DFT results

Calculations on $\mathrm{Ne_{i}}$[0] in monoclinic In$_{3}$Au$_{8}$ (C2/m) (33-atom supercell) with DFT (PBEsol) yield an average DOS within approximately ±0.4 eV of the Fermi level of 0.269 states/eV per atom. Calculations on a neutral Pt-on-Ir antisite in Ir2RhPt (P4/mmm) (32-atom cell) with optB88-vdW yield an average DOS within approximately ±0.4 eV of the Fermi level of 1.309 states/eV per atom. Calculations on $\mathrm{Rh_{Ru}}$ in CsCl-type AlRu (sublattice concentration 1/16) with r²SCAN+SOC yield an average DOS within approximately ±0.4 eV of the Fermi level of 0.708 states/eV per atom. Calculations on $\mathrm{Ga_{B}}$ in beta-WB (Cmcm) (sublattice concentration 1/14) with hybrid DFT (HSE06) yield an average DOS within approximately ±0.4 eV of the Fermi level of 0.296 states/eV per atom. With r²SCAN+D3(BJ), we obtain for monoclinic Pt$_{2}$SSe$_{2}$Te (Cm) an average DOS within approximately ±0.4 eV of the Fermi level of 0.200 states/eV per atom. With optB88-vdW, we obtain for SnPt11Al4 (Pm) (far pair) an average DOS within approximately ±0.4 eV of the Fermi level of 0.247 states/eV per atom. With DFT (LDA), we obtain for Ag substituting for Zr in Co2ZrSi2 (I4/mmm) (1 in 5) an average DOS within approximately ±0.4 eV of the Fermi level of 0.565 states/eV per atom. With hybrid DFT (HSE06), we obtain for rhombohedral Bi$_{6}$AuPd (R$\bar{3}$) an average DOS within approximately ±0.4 eV of the Fermi level of 0.430 states/eV per atom.